## (1 1 0) CaMgYZn surface (P4mm), 5.0 Å slab
r2SCAN results
density of electronic states g(E) within roughly 0.2 eV on either side of the Fermi level: 0.630 states/eV per atom

## Zr$_{5}$Sb$_{3}$S (P-31m)
r2SCAN+rVV10 results
density of electronic states g(E) within roughly 0.4 eV on either side of the Fermi level: 0.524 states/eV per atom

## CsHgFCl2 (P21/m), (010) surface, 4.5 Å film
optB88-vdW results
remark: doubtful: it includes the strain energy of another functional's geometry
surface formation energy: 0.26 J/m²

## Y$_{5}$IrZn$_{4}$ (P4/mmm), Ir$_\text{Zn}$ (q = 0) center (14-fold site), supercell size: 40 atoms
r2SCAN results
average outward displacement of the defect's nearest neighbors: -0.035 Å
largest displacement of a host atom: 0.097 Å

## ZrTiTa$_{3}$Si$_{4}$ (P2$_{1}$)
HSE06 results
theoretical E$_{gap}$: 0.00 eV

## Ca$_{2}$RhN$_{2}$ (I4/mmm), v$_\text{Ca}$ (q = 0) center, supercell size: 25 atoms
HSE06 results
density of electronic states g(E) within roughly 0.4 eV on either side of the Fermi level: 0.459 states/eV per atom

## Al$_{3}$NiTe$_{4}$Br$_{4}$ (P1)
LDA results
theoretical E$_{gap}$: 0.00 eV

## Y$_{3}$Pt$_{2}$AgIn$_{3}$ (P-62m)
MACE-MPA-0 (machine-learned potential) results
Hill-averaged shear modulus G$_{H}$: 37.54 GPa
polycrystalline Young's modulus (Hill): 98.57 GPa
C11: 136.4 GPa
C12: 53.28 GPa
C13: 76.53 GPa
C33: 105.1 GPa